First-principles data

| Compound | Symmetry | System | Theory | V/N [Å³/atom] |
|---|---|---|---|---|
| Cu1 Ge1 O2 | Cmc2₁ | - | DFT (PBE) | 12.3 |
| Bi1 Ca1 Mg2 P1 | P3m1 | biaxial ε_∥ = +3.6%, (112̄0) plane | DFT (PBEsol) | 26.3 |
| Ge9Si | R3m | - | DFT (PBE) | 23.7 |
| Ge1 N4 Si2 | P2₁/m | biaxial ε_∥ = -2.4%, (001) plane | GFN1-xTB (tight binding) | 11.5 |
| Co1 Pd1 | P3̄m1 | - | MACE-MPA-0 (machine-learned potential) | 13.3 |
| Al1 Ga1 O6 Sc2 | Cm | - | PET-OMat-S+D3(BJ) (machine-learned potential) | 11.1 |
| Al1 In1 N2 | R3m | - | PET-OMAD-S (machine-learned potential) | 12.9 |
| O6 Pb1 Sn2 Sr1 | I4̄2m | [110] axis strained uniaxially by -1% | DFT (PBE) | 13.8 |